{"formula": "Pm-3m HfRu(111) on Imma MgB7(001)", "xc": "r2SCAN+rVV10 with HSE06 band edges", "remark": "this method failed a lab check: a barrier's change between two metals on one substrate", "electron barrier [eV]": 0.95, "hole barrier [eV]": 1.20}
{"formula": "a-Hf0.9Mg0.1O1.9/4H-SiC", "xc": "r2SCAN with hybrid band edges", "remark": "a learned potential made the glass; this method failed a lab check: barrier for electrons", "electron barrier [eV]": 0.747}
{"formula": "amorphous Si1O1.22N0.52 on monolayer MoS2", "xc": "dielectric-dependent PBE0", "remark": "a learned potential made the glass; this method failed its lab check", "computed insulator gap [eV]": 6.574}
{"formula": "interface between In and AlN(0001)", "xc": "r2SCAN with HSE06 band edges", "remark": "this method failed its lab check", "electron barrier [eV]": 1.95, "hole barrier [eV]": 3.66}
{"formula": "interface between Co2Si and 6H-SiC(000-1)", "xc": "r2SCAN meta-GGA", "interface energy [J/m²]": 2.02}
{"formula": "Ti3SiC2 on diamond(001)", "xc": "r2SCAN with HSE06 band edges", "remark": "this method failed its lab check", "electron barrier [eV]": 4.06, "hole barrier [eV]": 1.24}
{"formula": "Fd-3m MgSc2S4(100) covered by R-3m CdCN2(01-12)", "xc": "r2SCAN+rVV10", "work of separation [J/m²]": 0.83, "shortest distance across [Å]": 2.13, "interface dipole [eV]": -1.75}
{"formula": "interface between PdCoO2 and 4H-SiC(0001)", "xc": "r2SCAN with HSE06 band edges", "remark": "this method failed its lab check", "electron barrier [eV]": 0.59, "hole barrier [eV]": 2.55}
{"formula": "Fm-3m ZrN(100) on P212121 Ag2SiO3(001)", "xc": "r2SCAN+rVV10", "remark": "this method failed a lab check: work of separation", "work of separation [J/m²]": 2.35}
{"formula": "Pm-3m BaSnO3(110) on F-43m BP(110)", "xc": "r2SCAN+rVV10 with HSE06 band edges", "valence offset (film less substrate) [eV]": -2.53, "conduction offset (film less substrate) [eV]": -1.90}
{"formula": "crystalline Ir3Ta on amorphous HfSiO4 with 7 O/nm² between them", "xc": "r2SCAN meta-GGA", "remark": "a learned potential made the glass", "work function of the parted electrode [eV]": 5.922, "unrelaxed work of separation [J/m²]": 1.671}
{"formula": "Ir(111) coating on quartz-structured GeO2(0001)", "xc": "r2SCAN+rVV10", "spacing [Å]": 2.98}